Simulation summary

r²SCAN run on N vacancy near the interface, SiO2 on Si3N4, a-Si3N4, 5.8 Å from interface 1, 3-Si-bonded site, E_F at a-Si3N4 VBM, chemical potential from the N2 molecule (remark: one site in one model; includes a wider rearrangement of the stack; the carrier is trapped on other atoms nearby; not converged with the cell's size; not checked against measurements) finished: formation energy (charge +2) = 3.24 eV
optB88-vdW//rev-vdW-DF2 run on CHC(ads) on CoSi(100) with Co/Si termination (remark: the same calculation in rev-vdW-DF2 missed its lab check) finished: formation energy (against CH4(g) and H2(g)) = 3.22 eV
optB88-vdW//rev-vdW-DF2 run on CH3CHOH on F/Ir(111) at an F precoverage of 11.6 atoms/nm², 1.03 nm² of surface per periodic cell (remark: the same calculation in rev-vdW-DF2 missed its lab check on clean surfaces) finished: formation energy (against CH4(g), H2O(g) and H2(g)) = -0.15 eV, change in adsorption energy from the clean surface (positive if weaker) = -1.26 eV
optB88-vdW//rev-vdW-DF2 run on AlH3Cl(ads) on RuAl(100) with Al termination (remark: the same calculation in rev-vdW-DF2 missed its lab check) finished: formation energy (against Al(s), HCl(g) and H2(g)) = -3.55 eV
r2SCAN+rVV10//rev-vdW-DF2 run on c-C(CHC)CCCHCHCH/Ru(10-11) (remark: the same calculation in rev-vdW-DF2 missed its lab check) finished: formation energy (against CH4(g) and H2(g)) = 7.89 eV
HSE run on oxygen vacancy in amorphous In–Ga–Zn–O (In:Ga:Zn = 1:1:2), mean over 5 sites with 1 In + 1 Ga + 2 Zn around the O site, Fermi level at the conduction band minimum, against ½O2 (remark: a learned potential made the glass; not checked against measurements) finished: formation energy (charge +2) = 3.60 eV
rev-vdW-DF2 run on CH3CCHCCH3(ads) on IrAl(110) with Al/Ir termination (remark: this method missed its lab check) finished: formation energy (against CH4(g) and H2(g)) = 3.83 eV
rev-vdW-DF2 run on NH2(ads) on TiN(100) with N/Ti termination (remark: this method missed its lab check) finished: formation energy (against NH3(g) and H2(g)) = -0.32 eV
r²SCAN run on substitutional F on the O site in amorphous In-Ga-O (In:Ga = 3:1), O site, pre-defect bonds 1.81/1.99 Å to Ga and 2.10 Å to In, E_F = E_C, vs. ½F2 and ½O2 (remark: a learned potential made the glass; not checked against measurements; one site in one model) finished: formation energy (charge +1) = -1.26 eV
DD-PBE0 run on interstitial F in non-crystalline In2O3, site occupied as fluoride at defect charge -1, F shared by two In cations 2.22 and 2.24 Å away, electron chemical potential at the CBM, ½F2 reference state (remark: a learned potential made the glass; not checked against measurements; one site in one model) finished: formation energy (charge -1) = -2.82 eV
r2SCAN+rVV10//rev-vdW-DF2 run on SiH3(ads) on NiSi(111) (Ni/Si-terminated, precovered with Cp at 1.9 × 10¹⁴ cm⁻²), 1.54 nm² of surface per periodic cell (remark: the same calculation in rev-vdW-DF2 missed its lab check on clean surfaces) finished: formation energy (against SiH4(g) and H2(g)) = -0.97 eV
rev-vdW-DF2 run on SiH2CH3(ads) on Si-terminated TiSi2(111), C54 phase (remark: this method missed its lab check) finished: formation energy (against CH4(g), SiH4(g) and H2(g)) = -0.29 eV
HSE run on interstitial N2 in an amorphous In–Ga–Zn oxide with atomic ratio In:Ga:Zn = 3:2:1, site beside a cavity, molecular N2 when q = 0, no metal–N bond at either end, n-type limit with E_F at the CBM, vs. N2 gas (remark: a learned potential made the glass; not checked against measurements; without dispersion; one site in one model) finished: formation energy (charge 0) = 2.11 eV
rev-vdW-DF2 run on SiClF on Ni-terminated δ-Ni2Si(100), indexed with b < a < c (remark: this method missed its lab check) finished: formation energy (against HF(g), SiH4(g), HCl(g) and H2(g)) = -3.20 eV
RPBE//rev-vdW-DF2 run on SiH3SiH2 adsorbed on Mo(110) precovered with 10.7 F per nm², 1.12 nm² cell (remark: the same calculation in rev-vdW-DF2 missed its lab check on clean surfaces; the layer rearranges into a higher form than its reference, and a lower one may exist; the layer has a lower arrangement that the search missed) finished: formation energy (against SiH4(g) and H2(g)) = -1.30 eV, change in adsorption energy from the clean surface (positive if weaker) = 0.29 eV
optB88-vdW//rev-vdW-DF2 run on NH2 on O/Rh(111) at an O precoverage of 9.9 atoms/nm², 1.01 nm² of surface per periodic cell (remark: the same calculation in rev-vdW-DF2 missed its lab check on clean surfaces; the layer rearranges into a higher form than its reference, and a lower one may exist; the search may have missed a lower arrangement of the layer) finished: formation energy (against NH3(g) and H2(g)) = 0.23 eV, change in adsorption energy from the clean surface (positive if weaker) = 0.72 eV